clean Cu(111) vs. amorphous Al$_2$O$_3$ with 7.2 OH/nm², initial uptake of trimethylaluminium after the inhibitor (dimethylamino)trimethylsilane (100 Pa; a layer with a one-molecule gap in each cell wherever it stays), precursor pressure of 10 Pa by transition-state theory on optB88-vdW//r2SCAN+rVV10 (no better than guessing on published processes) (remark: r2SCAN+rVV10 missed its lab check on sticking probabilities; first steps on ideal surfaces, not a film's selectivity; one patch of a glass that a learned potential made; the limits are for a further step that takes 1 s or no time; the slab has a lower form; this approach missed its lab check on selectivity) -> lower limit of log10 of the uptake rate on Cu(111) over that on Al2O3 (150 °C) -8.7, upper limit of log10 of the uptake rate on Cu(111) over that on Al2O3 (150 °C) 0.0